DFT results

We ran HSE on O'3-NaNiO2 (space group C2/m) (temperature: 300) and found that its proportion of heat-carrying phonon scattering due to 4-phonon interactions at 300 K (Peierls-Boltzmann equation, HSE06 hybrid functional) is 9.5 % and its Λ at κ_cum/κL = 0.5 (HSE06 phonon BTE, 300 K) is 18.1 nm. When HfFe6Ge6 (space group P6/mmm) is calculated with r²SCAN+DMFT at 600 K with a fixed double counting, paramagnetic, from the conductivity under 0.5 eV, the plasma energy from the DMFT conductivity integrated up to 0.5 eV is 3.92 eV. When Ca2AsTe (space group C2/m) is calculated with r²SCAN, the density is 3.87 g/cm³ and the E_coh per atom is 3.76 eV atom⁻¹. When HfTaN (space group P4/nmm) is calculated with r²SCAN, the hyperbolic bandwidth is 0.00 eV, the chroma √(a*² + b*²) is 18, the lightness in CIE L*a*b* colour space is 77.5, the a* value is -1, the b* is 18 and the smallest principal plasma frequency ħω_p is 5.11 eV. We ran r²SCAN on the ordered Mg0.5Zn0.5Te(113) surface (space group P-4m2) and found that its surface formation energy is 0.45 J/m^2. When NaCl-type HfC is calculated with r²SCAN, with independent particles, the optical constant k of the film at 193 nm is 1.70 and the film RI at 193 nm is 2.14. We ran r²SCAN on Sc4GeTe4 (space group C2/m) (remark: without scattering by electrons) and found that its r2SCAN phonon thermal conductivity in the a direction at 300 K from Boltzmann transport theory is 3.88 W/(m·K), its phonon thermal conductivity along b at 300 K from r²SCAN Boltzmann transport calculations is 6.25 W/(m·K), its c-axis phonon thermal conductivity κph at T = 300 K (Boltzmann transport equation, r²SCAN meta-GGA) is 3.81 W/(m·K), its isotope-pure κph at T = 300 K, averaged over directions (BTE, r2SCAN) is 4.74 W/(m·K) and its lattice thermal conductivity along the most conductive direction at 300 K (BTE, r2SCAN) is 6.25 W/(m·K). When SrNi3Ge2 (space group P63/mmc) is calculated with r²SCAN, the net magnetization is 0.00 Bohr magnetons per atom.